Computed values

Ba$_2$MnP$_2$ [#72]
functional: r2SCAN+rVV10
electron density-of-states effective mass: 0.53 m_0
CB effective density of states at 300 K: 9.7e+18 cm⁻³
energy difference from the first conduction band to the next with the same spin: 0.16 eV
effective mass (holes): 1.7 m_0
valence-band density-of-states effective mass: 4.2 m_0
effective density of states in the valence band at 300 K: 2.1e+20 cm⁻³

C$_6$H$_4$CoN$_4$O$_2$ [#19]
functional: r2SCAN+rVV10
nearest-neighbour bond length d(C–H): 1.08 Å
nearest-neighbour spacing d(N–N): 1.14 Å
nearest-neighbour bond length d(C–O): 1.25 Å
nearest-neighbour bond length d(C–N): 1.34 Å
nearest-neighbour spacing d(C–C): 1.38 Å
nearest-neighbour bond length d(Co–O): 1.99 Å